{"formula": "[TiO(C2H4NO2)2(OH)]⁻ in aqueous solution", "case": "octahedral, singlet, ligand bound by 2 amine N and 2 carboxyl O; ligand, in any protonation state: glycinate", "xc": "B3LYP-D4/C-PCM with 12 explicit outer waters", "mean Ti–O_carboxyl distance [Å]": 2.079, "average Ti–N(amine) bond length [Å]": 2.292, "d_avg(Ti=O) [Å]": 1.688, "mean titanium–oxygen distance for coordinated OH⁻ [Å]": 1.872, "n_HB donated to outer-shell waters": 2, "n_HB accepted from outer-shell waters": 8}